First-principles data

When Y<sub>4</sub>Ni<sub>3</sub>Sn in Pmm2, orthorhombic is calculated with r2SCAN meta-GGA, the unscreened plasma energy of free electrons is 2.88 eV, the least unscreened plasma energy over polarisations is 1.64 eV, the lowest plasmon is 13.40 eV, the plasmonic quality −ε1/ε2 at 633 nm is 0.20, the sunlight absorbed by an opaque piece is 42 % and the daylight through a 10 nm film is 28 %.
We ran r2SCAN meta-GGA on Zr<sub>2</sub>InSb<sub>2</sub> in P4/mbm, tetragonal and found that its unscreened plasma energy of free electrons is 2.61 eV, its least unscreened plasma energy over polarisations is 2.47 eV, its lowest plasmon is 15.59 eV, its sunlight absorbed by an opaque piece is 50 %, its daylight through a 10 nm film is 24 % and its width of hyperbolic range is 0.00 eV.
We ran r2SCAN meta-GGA on SrAgGa<sub>3</sub> in I4mm, tetragonal and found that its unscreened plasma energy of free electrons is 6.05 eV, its least unscreened plasma energy over polarisations is 5.37 eV, its lowest plasmon is 12.44 eV, its plasmonic quality −ε1/ε2 at 633 nm is 1.0, its sunlight absorbed by an opaque piece is 35 % and its daylight through a 10 nm film is 35 %.
We ran r2SCAN meta-GGA on ScMo in Imma, orthorhombic and found that its unscreened plasma energy of free electrons is 4.06 eV, its least unscreened plasma energy over polarisations is 2.69 eV, its lowest plasmon is 9.60 eV, its sunlight absorbed by an opaque piece is 44 %, its daylight through a 10 nm film is 18 % and its width of hyperbolic range is 0.00 eV.